Calculated properties

Q: What does PET-OMat-S (machine-learned potential) give for Hg3TeS2 (C2)?
A: The shear modulus (Hill average) is 5.82 GPa, the Young's modulus (Hill average) is 13.82 GPa, the Poisson's ratio (Hill average) is 0.187, the longitudinal speed of sound in a polycrystal is 1.462 km/s, the transverse speed of sound in a polycrystal is 0.907 km/s and the elastic Debye temperature is 94.73 K.

Q: What does SevenNet-l3i5+D3(BJ) (machine-learned potential) give for Tl4H4TeSe3 (P1) (remark: doubtful)?
A: The shear modulus (Hill average) is 5.23 GPa, the Young's modulus (Hill average) is 14.43 GPa, the highest zone-centre vibration of the computed cell is 4060 cm⁻¹, the energy of mixing from TlHSe and TlHTe in the P-1 structure is 1.704 meV/atom, the Poisson's ratio (Hill average) is 0.380 and the longitudinal speed of sound in a polycrystal is 2.074 km/s.

Task: estimate the PET-MAD-S 1.6 (machine-learned potential) result for the Ti-Nb-Ir compound TiNbIr6 (P4/mmm).
Answer: shear modulus (Hill average) 186.7 GPa, Young's modulus (Hill average) 455.8 GPa, elastic constant C11 461.7 GPa, elastic constant C12 181.7 GPa, elastic constant C13 177.9 GPa and elastic constant C33 451.1 GPa

Task: estimate the PET-OMat-S (machine-learned potential) result for Ti6Al2N (P-3m1).
Answer: shear modulus (Hill average) 70.21 GPa, Young's modulus (Hill average) 177.7 GPa, elastic constant C11 218.6 GPa, elastic constant C12 86.10 GPa, elastic constant C13 71.32 GPa and elastic constant C33 241.5 GPa

Task: estimate the PET-OMAD-S (machine-learned potential) result for the Pt-Ag-Cu compound Pt3Ag2Cu (P-3m1).
Answer: shear modulus (Hill average) 59.54 GPa, Young's modulus (Hill average) 161.5 GPa, elastic constant C11 331.8 GPa, elastic constant C12 145.8 GPa, elastic constant C13 119.5 GPa and elastic constant C33 267.7 GPa

Q: What does DFT-PBEsol give for AlIn3AsSb3 (Pmm2)?
A: The shear modulus (Hill average) is 23.12 GPa, the Young's modulus (Hill average) is 59.67 GPa, the Poisson's ratio (Hill average) is 0.290, the Vickers hardness (empirical estimate) is 3.491 GPa, the longitudinal speed of sound in a polycrystal is 3.817 km/s and the transverse speed of sound in a polycrystal is 2.074 km/s.

Q: What does PET-MAD-S 1.6 (machine-learned potential) give for MgAl2Se4 (I-4)?
A: The shear modulus (Hill average) is 21.92 GPa, the Young's modulus (Hill average) is 55.22 GPa, the elastic constant C11 is 55.70 GPa, the elastic constant C12 is 23.81 GPa, the elastic constant C13 is 32.51 GPa and the elastic constant C33 is 56.91 GPa.

Q: What does PET-OMat-S (machine-learned potential) give for the La-Sc-Ag compound La2ScAg (P4mm)?
A: The shear modulus (Hill average) is 18.94 GPa, the Young's modulus (Hill average) is 47.86 GPa, the elastic constant C11 is 58.81 GPa, the elastic constant C12 is 23.15 GPa, the elastic constant C13 is 26.95 GPa and the elastic constant C33 is 37.89 GPa.